Simulation summary

## Pt(111)-supported Pt3Sn with an applied strain of +1.5% at 150 °C
RPBE results
lowest exchange energy with the second layer: 0.42 eV